Formula & Space group & Case & Method & Remark & Result \\
\hline
ordered InTe$_{0.5}$Se$_{0.5}$ & - & free-standing 2D crystal & HSE06 hybrid DFT & - & computed energy band gap 1.9 eV \\
NiMoF6 & R-3 & -1.2% uniaxial strain along [0001] & HSE06 hybrid DFT & - & computed energy band gap 2.3 eV \\
TiAg6Al & Pmm2 & - & EAM (force field) & - & wavenumber of the lowest-lying optical phonon at the Brillouin zone centre (negative if imaginary) 67.05 cm^-1 \\
tetragonal CoFe$_{2}$Ge & P4/mmm, #123 & - & HSE06 hybrid DFT & doubtful & average volume per atom 13 Å³ per atom \\